Simulation summary

gas-phase reaction GeCl3(acac) → GeCl3 + acac, acac: acetylacetonato by ωB97M-V//PBE0-D3(BJ) (remark: not checked against measurements) -> BDE at 298 K 287.1 kJ mol⁻¹, ΔG (298 K, 1 bar) 225 kJ mol⁻¹, ΔG (500 K, 1 bar) 181 kJ mol⁻¹, ΔG (700 K, 1 bar) 138 kJ mol⁻¹
gas-phase reaction Ni(nacnac)2 → Ni(nacnac) + nacnac, nacnac: N,N'-dimethyl-2,4-pentanediiminato by r²SCAN-D4//PBE0-D3(BJ) (remark: not checked against measurements) -> BDE at 298 K 363.4 kJ mol⁻¹
gas-phase reaction V(SMe)4 → V(SMe)3 + SMe by CCSD(T)//PBE0-D3(BJ) (remark: not checked against measurements) -> BDE at 298 K 261.0 kJ mol⁻¹
the gas-phase reaction Ge(CF3)Cl3 → Ge(CF3)Cl2 + Cl by PBE0-D3(BJ) -> BDE at 298 K 374.3 kJ mol⁻¹, entropy change of the reaction at 298 K and 1 bar 151 J/(mol K)
the gas-phase reaction ZnH(OMe) → Zn(OMe) + H by PBE0-D3(BJ) -> BDE at 298 K 323.3 kJ mol⁻¹, entropy change of the reaction at 298 K and 1 bar 114 J/(mol K)
the gas-phase reaction NbMeF4 → NbF4 + Me by PBE0-D3(BJ) (remark: not checked against measurements) -> BDE at 298 K 225.9 kJ mol⁻¹, entropy change of the reaction at 298 K and 1 bar 152 J/(mol K)
the gas-phase reaction Zr(NMe2)4(OMe2) → Zr(NMe2)4 + Me2O by ωB97M(2)//PBE0-D3(BJ) (remark: not checked against measurements) -> BDE at 298 K 45.1 kJ mol⁻¹
gas-phase reaction Si(nBu)Cl3 → SiCl3 + nBu by PBE0-D3(BJ) -> BDE at 298 K 365.4 kJ mol⁻¹, entropy change of the reaction at 298 K and 1 bar 199 J/(mol K)